First-principles data

HSE06 hybrid DFT predicts that KTl2GaF6 (Fm-3m) has a calculated electronic band gap of 5.9 eV.